Computed values

Q: What does scalar-relativistic r2SCAN give for an isolated pair of neutral S and Sr atoms (lowest electronic state found, spin-unrestricted)?
A: The expectation value of S² (1.1 Å apart) is 2.00, the expectation value of S² (1.2 Å apart) is 2.00, the expectation value of S² (1.3 Å apart) is 0.00, the expectation value of S² (1.4 Å apart) is 2.00, the expectation value of S² (1.5 Å apart) is 2.00 and the expectation value of S² (1.6 Å apart) is 0.00.

Task: estimate the scalar-relativistic r2SCAN result for the arsenic–thallium neutral-atom pair in isolation (lowest-energy spin-unrestricted solution found).
Answer: expectation value of S² (1.4 Å apart) 0.00, expectation value of S² (1.5 Å apart) 0.00, expectation value of S² (1.6 Å apart) 0.00, expectation value of S² (1.8 Å apart) 0.00, expectation value of S² (2 Å apart) 0.00 and expectation value of S² (2.2 Å apart) 2.01

Q: What does scalar-relativistic r2SCAN give for the manganese–zirconium neutral-atom pair in isolation (lowest-energy spin-unrestricted solution found)?
A: The expectation value of S² (0.6 Å apart) is 0.76, the expectation value of S² (0.7 Å apart) is 0.76, the expectation value of S² (0.8 Å apart) is 0.76, the expectation value of S² (0.9 Å apart) is 0.75, the expectation value of S² (1 Å apart) is 0.75 and the expectation value of S² (1.1 Å apart) is 0.75.

Task: estimate the scalar-relativistic r2SCAN result for the potassium–zinc neutral-atom pair in isolation (lowest-energy spin-unrestricted solution found).
Answer: expectation value of S² (1.8 Å apart) 0.76, expectation value of S² (2 Å apart) 0.76, expectation value of S² (2.2 Å apart) 0.76, expectation value of S² (2.4 Å apart) 0.75, expectation value of S² (2.6 Å apart) 0.76 and expectation value of S² (2.8 Å apart) 0.76

Task: estimate the scalar-relativistic r2SCAN result for the xenon–gold neutral-atom pair in isolation (lowest-energy spin-unrestricted solution found).
Answer: expectation value of S² (1.5 Å apart) 0.76, expectation value of S² (1.6 Å apart) 0.76, expectation value of S² (1.8 Å apart) 0.76, expectation value of S² (2 Å apart) 0.76, expectation value of S² (2.2 Å apart) 0.76 and expectation value of S² (2.4 Å apart) 0.76

Q: What does scalar-relativistic r2SCAN give for the rhodium–hafnium neutral-atom pair in isolation (lowest-energy spin-unrestricted solution found)?
A: The expectation value of S² (0.35 Å apart) is 0.76, the expectation value of S² (0.4 Å apart) is 0.75, the expectation value of S² (0.45 Å apart) is 3.76, the expectation value of S² (0.5 Å apart) is 3.75, the expectation value of S² (0.6 Å apart) is 3.75 and the expectation value of S² (0.7 Å apart) is 3.76.

Task: estimate the scalar-relativistic r2SCAN result for the calcium–silver neutral-atom pair in isolation (lowest-energy spin-unrestricted solution found).
Answer: expectation value of S² (0.6 Å apart) 3.75, expectation value of S² (0.7 Å apart) 0.76, expectation value of S² (0.8 Å apart) 0.76, expectation value of S² (0.9 Å apart) 0.76, expectation value of S² (1 Å apart) 0.76 and expectation value of S² (1.1 Å apart) 0.76

Task: estimate the scalar-relativistic r2SCAN result for an isolated pair of neutral F and Ca atoms (lowest electronic state found, spin-unrestricted).
Answer: expectation value of S² (0.9 Å apart) 0.75, expectation value of S² (1 Å apart) 0.75, expectation value of S² (1.1 Å apart) 0.75, expectation value of S² (1.2 Å apart) 0.75, expectation value of S² (1.3 Å apart) 0.75 and expectation value of S² (1.4 Å apart) 0.75

Task: estimate the scalar-relativistic r2SCAN result for the carbon–silicon neutral-atom pair in isolation (lowest-energy spin-unrestricted solution found).
Answer: expectation value of S² (0.7 Å apart) 0.00, expectation value of S² (0.8 Å apart) 0.00, expectation value of S² (0.9 Å apart) 0.00, expectation value of S² (1 Å apart) 0.00, expectation value of S² (1.1 Å apart) 0.00 and expectation value of S² (1.2 Å apart) 0.26

Q: What does scalar-relativistic r2SCAN give for an isolated pair of neutral B and Ni atoms (lowest electronic state found, spin-unrestricted)?
A: The expectation value of S² (1.4 Å apart) is 0.77.

Task: estimate the scalar-relativistic r2SCAN result for an isolated pair of neutral V and Ga atoms (lowest electronic state found, spin-unrestricted).
Answer: expectation value of S² (0.25 Å apart) 2.00, expectation value of S² (0.3 Å apart) 2.01, expectation value of S² (0.35 Å apart) 2.01, expectation value of S² (0.4 Å apart) 2.01, expectation value of S² (0.45 Å apart) 2.01 and expectation value of S² (0.5 Å apart) 2.01

Task: estimate the scalar-relativistic r2SCAN result for the molybdenum–iodine neutral-atom pair in isolation (lowest-energy spin-unrestricted solution found).
Answer: expectation value of S² (0.35 Å apart) 0.76, expectation value of S² (0.4 Å apart) 0.76, expectation value of S² (0.45 Å apart) 3.82, expectation value of S² (0.5 Å apart) 8.76, expectation value of S² (0.6 Å apart) 3.76 and expectation value of S² (0.7 Å apart) 0.77